Computed values

DFT (r2SCAN) run on TiMo2 (space group P-3m1, #164) (remark: doubtful) finished: mean Fermi velocity = 3.993 10⁵ m/s
DFT (PBE) run on MoAlN2 (space group P4/mmm, #123), at the lattice parameters of MoVN2 finished: mean Fermi velocity = 5.470 10⁵ m/s
DFT (PBE) run on CoRh (space group P-6m2) finished: mean Fermi velocity = 3.521 10⁵ m/s, spin polarisation near the Fermi level = -19.59 %, largest spin moment on one atom = 1.916 μB
DFT (PBE) run on fcc cobalt (remark: doubtful) finished: mean Fermi velocity = 3.673 10⁵ m/s
DFT (LDA) run on zirconium nitride (space group P63/mmc, #194) (remark: doubtful) finished: mean Fermi velocity = 4.596 10⁵ m/s
PBE+D3 run on NaSb (space group P63/mmc), started as NiAs type (remark: doubtful) finished: mean Fermi velocity = 3.472 10⁵ m/s
DFT (PBEsol) run on ordered Hf0.5Ti0.5N (space group P-6m2, #187), -3% equibiaxial strain in (11-20), other strain components zero (remark: doubtful) finished: mean Fermi velocity = 4.554 10⁵ m/s
MS2 run on HfRuN2 (space group P-6m2, #187) (remark: doubtful) finished: mean Fermi velocity = 2.901 10⁵ m/s
DFT (PBEsol) run on PtZn (space group P63/mmc, #194), at the lattice parameters of PtSn finished: mean Fermi velocity = 4.410 10⁵ m/s
optB88-vdW run on B2 AlRh (space group Pm-3m, #221) finished: mean Fermi velocity = 4.819 10⁵ m/s, shear modulus (Hill average) = 86.63 GPa, Young's modulus (Hill average) = 226.6 GPa, elastic constant C11 = 286.2 GPa, elastic constant C12 = 152.0 GPa, elastic constant C44 = 102.8 GPa
DFT (PBEsol) run on Mo2RhPt (space group Pmm2, #25), -1.6% (100) biaxial strain (remark: doubtful) finished: mean Fermi velocity = 4.245 10⁵ m/s
DFT (r2SCAN) run on B2 TiCu (space group Pm-3m), started as CsCl type finished: mean Fermi velocity = 3.758 10⁵ m/s, largest spin moment on one atom = 0.724 μB